First-principles data

| compound | functional | remark | amorphous limit of thermal conductivity (Cahill–Pohl) at 300 K [W/mK] | high-T Cahill-Watson-Pohl minimum thermal conductivity [W/mK] | longitudinal speed of sound [km s⁻¹] | transverse acoustic velocity [km s⁻¹] |
|---|---|---|---|---|---|---|
| melt-quenched amorphous As28Sb32S40 (at.%) | r2SCAN+rVV10 | a learned potential made the glass; its conductivities tend to be high | 0.32 | 0.33 | 2.57 | 1.38 |
| amorphous C42B33H25 at 2.004 g/cm³ | r2SCAN+rVV10 | a learned potential made the glass | 1.9 | 3.4 | 10.7 | 6.09 |
| melt-quenched amorphous Si0.85Al0.15O0.77N0.77 | r2SCAN+rVV10 | a learned potential made the glass | 1.4 | 1.9 | 8.39 | 4.86 |
| melt-quenched amorphous Ge48Se52 (at.%) | r2SCAN+rVV10 | a learned potential made the glass; its conductivities tend to be high | 0.36 | 0.37 | 2.83 | 1.55 |
| melt-quenched amorphous Si36N35C29 (ρ = 2.756 g/cm³) | r2SCAN+rVV10 | a learned potential made the glass | 1.6 | 2.5 | 10.1 | 5.94 |
| melt-quenched amorphous (SiO2)0.635(Na2O)0.176(ZrO2)0.188 | r2SCAN+rVV10 | a learned potential made the glass | 0.92 | 1.0 | 4.99 | 2.88 |
| melt-quenched amorphous (HfO2)0.925(La2O3)0.075 | r2SCAN+rVV10 | a learned potential made the glass | 0.88 | 0.97 | 4.67 | 2.45 |
| melt-quenched amorphous (Al2O3)0.5(Nb2O5)0.5 | r2SCAN+rVV10 | a learned potential made the glass | 1.1 | 1.2 | 5.64 | 3.14 |
| melt-quenched amorphous Si76H24 (ρ = 2.329 g/cm³) | r2SCAN+rVV10 | a learned potential made the glass | 1.1 | 1.4 | 7.45 | 4.12 |
| melt-quenched amorphous As21S79 (at.%) | r2SCAN+rVV10 | a learned potential made the glass; its conductivities tend to be high | 0.30 | 0.31 | 2.42 | 1.24 |
| melt-quenched amorphous Ge25Se46S29 (at.%) | r2SCAN+rVV10 | a learned potential made the glass; its conductivities tend to be high | 0.26 | 0.27 | 2.16 | 1.23 |
| non-crystalline HfZrMgSrOxNy (Hf:Zr:Mg:Sr = 46:34:12:8, O:N = 94:6) | r2SCAN+rVV10 | a learned potential made the glass | 0.95 | 1.1 | 5.18 | 2.67 |
| melt-quenched amorphous (HfO2)0.87(Ta2O5)0.096(Al2O3)0.034 | r2SCAN+rVV10 | a learned potential made the glass | 0.89 | 0.98 | 4.55 | 2.41 |
| amorphous Si72Y28 oxynitride with 23% N | r2SCAN+rVV10 | a learned potential made the glass | 1.1 | 1.3 | 6.31 | 3.51 |
| melt-quenched amorphous (ZrO2)0.76(BaO)0.17(TiO2)0.07 | r2SCAN+rVV10 | a learned potential made the glass | 0.95 | 1.1 | 5.40 | 2.83 |
| melt-quenched amorphous (Ta2O5)0.5(Nb2O5)0.3(Bi2O3)0.2 | r2SCAN+rVV10 | a learned potential made the glass | 0.65 | 0.68 | 3.55 | 1.97 |
| amorphous Ge6Se74Te20 | r2SCAN+rVV10 | a learned potential made the glass; its conductivities tend to be high | 0.24 | 0.24 | 2.09 | 1.10 |
| melt-quenched amorphous As19Te13Se37S31 (at.%) | r2SCAN+rVV10 | a learned potential made the glass; its conductivities tend to be high | 0.27 | 0.27 | 2.24 | 1.19 |
| melt-quenched amorphous (In2O3)0.307(ZnO)0.392(ZrO2)0.301 | r2SCAN+rVV10 | a learned potential made the glass | 0.91 | 1.0 | 5.01 | 2.51 |
| amorphous Sb24Ge18S58 | r2SCAN+rVV10 | a learned potential made the glass; its conductivities tend to be high | 0.33 | 0.34 | 2.63 | 1.44 |
| melt-quenched amorphous Hf0.74Mg0.19Al0.07O0.74N0.69 | r2SCAN+rVV10 | a learned potential made the glass | 0.95 | 1.1 | 5.08 | 2.69 |
| melt-quenched amorphous Si15C51O5H29 (at.%, ρ = 2.197 g/cm³) | r2SCAN+rVV10 | a learned potential made the glass | 1.7 | 2.6 | 9.16 | 5.19 |
| melt-quenched amorphous Sn15Ge12Se73 (at.%) | r2SCAN+rVV10 | a learned potential made the glass; its conductivities tend to be high | 0.26 | 0.26 | 2.21 | 1.20 |
| melt-quenched amorphous Si12Te49Se39 (at.%) | r2SCAN+rVV10 | a learned potential made the glass; its conductivities tend to be high | 0.23 | 0.23 | 2.11 | 1.12 |